DFT results

[r²SCAN+rVV10 on rev-vdW-DF2 geometries] hydroxylated α-Al2O3(0001) slab with 15.3 bridging OH per nm² of surface, ordered monolayer of the silanetriol C6H8O3Si (O-H* + R-Si(OH)3 → O-Si(OH)2R* + H2O, R = phenyl), surface density 3.41 molecules per nm², 2 in each cell (remark: this kind of calculation missed its lab check; such changes were mostly too negative; the silanes aren't cross-linked): vacuum level shift ΔE_vac on coating, excluding band bending = 0.35 eV
[harmonic transition-state theory on r²SCAN+rVV10//rev-vdW-DF2] the reaction Ru(chd)(CO)3* → Ru(CO)3* + chd* on Ru(0001) precovered with 5.0 O per nm², 1.59 nm² cell, chd: 1,3-cyclohexadiene (remark: the same calculation in rev-vdW-DF2 missed its lab check on clean surfaces' barriers; the path may rise further; any barrier to entering the layer is left out; only an estimate, as no saddle converged; may be too fast, as any rise to the separated fragments isn't counted): log10 of the probability of reaction per impinging gas molecule at 300 °C, provided the layer does not block it = -2.4
[LDA on r²SCAN+rVV10 geometries] magnesium–oxygen vacancy pair (Mg on the Ti site) located at the 180° (100) domain boundary in tetragonal PbTiO3, ab plane clamped to a SrTiO3 substrate, net defect charge 0, positions (0.5, 0.5, 0.5) and (0.5, 0.5, 0) in the non-polar parent unit cell, 65 Å² of wall per defect pair, wall kept flat as it moves (remark: not checked against measurements; may not be converged with the cell's length): DW migration barrier, defect-free, same wall area = 0.360 eV
[HSE06 (partly with r²SCAN force constants) + T-matrix and Boltzmann transport] zincite (ZnO), Zn-site B, charge state +1, free-carrier scattering neglected, defect concentration 1 × 10²⁰ cm⁻³, T = 300 K, RTA (remark: the same calculation in r2SCAN missed its lab check on dopants that give free carriers; the defect's scattering is probably a little low): ν at 50% cumulative κL = 1.8 THz, phonon mean free path (MFP) at which cumulative κ reaches 50% of the total = 180 nm
[PBEsol] single Ag atom adsorbed on Mo(110) (remark: the same calculation in r2SCAN+rVV10 missed its lab check on barriers): Ed (hopping, easiest direction) = 0.190 eV
[r²SCAN+rVV10] bare TiN(100) surface, Mo(C6H6)2 adsorbed on a full inhibitor layer of butanethiol (bound by BuSH → C4H9S* + ½ H2; 5.6 per nm²), less one molecule per cell,, 1.78 nm² surface unit cell (remark: the reference layer relaxed to a lower form): closest-contact distance r_min from adsorbate H to inhibitor H = 2.17 Å, precursor Mo height relative to the top of the undisturbed layer (highest heavy atom) = 2.4 Å, Bader charge of the adsorbate = 0.19 e
[PBEsol] Co in P63/mmc, free-standing (0001) slab, 0.79 nm thick,, at 300 K, for charge transport in the [11-20] direction in a slab of 4 atomic planes (remark: not checked against measurements; a lower magnetic state may have been missed): ballistic conductance per width G/W at -0.2 eV relative to the Fermi level = 11.8 G₀/nm, ballistic conductance per width G/W at -0.1 eV relative to the Fermi level = 11.8 G₀/nm, ballistic conductance per width G/W at +0.1 eV relative to the Fermi level = 13.7 G₀/nm, ballistic conductance per width G/W at +0.2 eV relative to the Fermi level = 15.0 G₀/nm
[LDA] wz-AlN:Ca,Hf with 8.33% Ca and 8.33% Hf as percentages of all cation sites, zero pressure, one Al40Ca4Hf4N48 SQS (remark: the same calculation in r2SCAN+rVV10 missed its lab check): square of the thickness-mode electromechanical coupling factor kt = 11.5 %
[HSE06 on r²SCAN geometries] amorphous oxide with a metal composition of In:Ga:Zn = 1:1:2, Ga atom (bonded to 4 O; 2.42 Å from the defect) at interstitial H (charge -1; as H on metal; nearest metals Ga at 1.6 Å, Ga at 2.4 Å, In at 2.4 Å, Zn at 2.5 Å and Zn at 3.2 Å) (remark: such values missed their lab check; a learned potential made the glass; usually not the lowest form at this charge): ⁷¹Ga quadrupole coupling C_Q (eQV_zz/h) = -15.4 MHz
[PBEsol] SrTiO3/BaTiO3 superlattice (perovskite structure, (111) orientation), R3m structure, 1/1 cation layers per period, no external stress, a ≤ b ≤ c in pseudocubic notation (remark: the same calculation in PBEsol on the r2SCAN+rVV10 structure missed its lab check): high-frequency dielectric constant along a = 6.11, high-frequency dielectric constant along b = 6.11, ε∞ along c = 6.11
[RPBE] Rh self-diffusion along the coincidence interface of Rh(111) with bcc Ta(110), commensurate 6:5 supercell, rotated 19.5°, with Ta strained -0.4%/-2.4% (remark: the same calculation in r2SCAN missed its lab check; an idealized interface; metastable, as the host can rebuild around the defect; the defect probably lies lower away from the interface): SIA formation energy of Rh = 3.50 eV
[HSE06 on r²SCAN geometries] amorphous InGaZnO4 (cooled at 270 K/ps), O atom (bonded to 3 Ga and 1 Zn at 1.89 to 2.12 Å), defect-free, quenched sample 8 (remark: such values missed their lab check; a learned potential made the glass): ¹⁷O NMR quadrupolar coupling parameter C_Q = 3.17 MHz
[PBE0-D3(BJ)//ωB97X-D3(BJ)] gas-phase EI fragmentation TaOF + e⁻ → [TaF]⁺ + O + 2e⁻ (remark: not checked against measurements): thermochemical threshold at 0 K = 15.27 eV
[rev-vdW-DF2] hydroxylated m-HfO2(-111) with 2.3 terminal and 2.3 bridging OH groups per nm², band of the O-H stretch of OH bonded to Hf (one mode per cell) at the reacting site before the step O-H* + SiMe3Cl → O-SiMe3* + HCl, 1.3 nm² supercell: avg. bond length (stretching bonds) = 0.972 Å
[PBEsol] TiAl3 in I4/mmm, randomly distributed Al vacancies, 3.1 point defects per 100 sites of the D0₂₂ lattice, corresponding to 4% of the aluminum sites: RMS atomic displacement from lattice sites = 0.03 Å, largest principal strain against the perfect crystal at equal volume (in any cell, uncertain by up to 2 points) = 0.1 %
[r2SCAN] amorphous oxide with a metal composition of In:Ga:Zn = 1:2:1, O atom (neighbours Ga at 1.84 Å (which has 4 O), Ga at 1.96 Å (3 O), Zn at 2.10 Å (4 O), Ga at 2.33 Å (5 O); 2.71 Å from the defect) at an O vacancy (charge +1; the missing O was bonded to 1 In and 2 Ga; nearest metals Ga at 1.7 Å, In at 2.7 Å, Ga at 2.9 Å, Ga at 3.0 Å and Zn at 3.1 Å) (remark: not checked against measurements; a learned potential made the glass; this form is never the stable one in HSE06): contact hyperfine parameter for O-17 = -59.6 MHz, ¹⁷O hyperfine tensor eigenvalue closest to zero = -49.9 MHz, intermediate-magnitude principal value of the ¹⁷O hyperfine tensor = -50.0 MHz, ¹⁷O hyperfine tensor eigenvalue of greatest magnitude = -78.9 MHz
[r²SCAN+rVV10] amorphous Si36O75H6 cell representing SiO2 with one OH per six silicon atoms, reaction Si-O + HCl → Si-Cl + H-O of one molecule with one Si-O bond, TS structure for a 1.6 Å scissile bond chosen as representative, where the attacked silicon has 4 O ligands and the leaving oxygen binds 2 Si at 150° to the bond (remark: the glass is a bond-switching model): imaginary frequency ωi of the unstable mode in an otherwise rigid glass = 18 cm-1, interatomic distance from the attacked Si center to the leaving-group O = 1.81 Å, internuclear distance r between the attacked silicon and the chlorine of the attacking molecule = 2.37 Å, interatomic distance between the reacting molecule's Cl and the migrating H = 1.87 Å, interatomic distance between the departing O and the migrating H = 1.03 Å
[r²SCAN+rVV10 with HSE06 band edges] 2H-WSe2 in P63/mmc, Te on Se's site, with the pure elements as reservoirs (remark: not checked against measurements): ΔHf (EF = E_VBM + Eg/2) = 0.92 eV, lowest-formation-energy charge state at midgap = 0.00 e
[CCSD(T)//ωB97X-D3(BJ)] the gas-phase dissociative ionization e⁻ + SiClBr2I → SiClBrI + Br⁺ + 2 e⁻ (remark: not checked against measurements): thermochemical threshold at 0 K = 15.40 eV
[r2SCAN] Ce-substituted ZrO2 (monoclinic, P21/c) with a Ce cation fraction of 6.25%, polar-phase (001) in-plane lattice, ε∥ = +2%, this phase in its lowest-energy epitaxial orientation, single quasirandom Zr30Ce2O64 supercell (remark: not checked against measurements): smallest pseudocubic lattice constant = 5.193 Å, intermediate edge length of the pseudocubic cell = 5.200 Å, longest pseudocubic axis = 5.411 Å
[transition-state theory on HSE06-D3(BJ)//r²SCAN+rVV10] methylated a-SiO2 (SiOCH model) with 2.8 Si-CH3 and 1.4 OH per nm², TaCl5 adsorbed, 1.45 nm² surface unit cell, gas-phase pressure of 10 Pa (remark: not checked against measurements; one patch of a glass that a learned potential made; the slab may have a lower form): log10(θ) at adsorption-desorption equilibrium for the intact molecule, 250 °C, reactions ignored = -4.2
[r²SCAN+rVV10] Nb on Zr's site in free-standing monolayer 1T-ZrS2 (remark: not checked against measurements): formation energy when neutral (from bcc Nb and hcp Zr) = 2.40 eV
[r²SCAN+rVV10] fluorinated monoclinic HfO2(-111), with 18.3 F per nm², top Hf atom (originally bonded to already come out onto the surface, 6.3 Å from its site, and has 6 F) carrying 2 Cl (the surface has 2 F fewer), in a rebuilt form of the surface, 1.31 nm² cell (remark: the surface has many rebuilt forms, and lower ones may exist; the surface is metastable, as it has a lower form): atoms-in-molecules (AIM) Bader charge of Hf = 2.69 e, Σq_Bader over the ligands = -1.23 e, outward relaxation of the Hf atom = 0.01 Å, smallest bond length linking the hafnium atom to the surface = 2.17 Å, number of bonds still linking the Hf atom to the surface = 3
[binary-encounter-Bethe (BEB) theory on Hartree-Fock orbitals with an ωB97M-V threshold] gaseous TeOF2, name: difluorooxotellurium (remark: not checked against measurements): total electron impact ionisation cross-section at 100 eV = 6.69 Å², total electron impact ionisation cross-section at 200 eV = 5.89 Å², total electron impact ionisation cross-section at 500 eV = 3.76 Å², total electron impact ionisation cross-section at 1000 eV = 2.36 Å²